Calculated properties

HSE06-D3(BJ)//r²SCAN+rVV10 run on a-SiO2 with a surface OH coverage of 4.1 per nm², reaction Ru(chd)(CO)3 → Ru(chd)(CO)2* + CO (Ru(chd)(CO)3 = tricarbonyl(1,3-cyclohexadiene)ruthenium) at a full inhibitor layer of (dimethylamino)trimethylsilane (bound by SiMe3(NMe2) + H* → SiC3H9* + C2H7N; 2.8 per nm²), 1.45 nm² cell (remark: not checked against measurements; from a constrained structure, not a true saddle; one patch of a glass that a learned potential made; the slab has a lower form) finished: E_TS relative to the separated reactants = 1.67 eV, E_a from the adsorbed state = 2.24 eV, ΔE_TS, inhibited minus uninhibited surface, each at its best site = 0.88 eV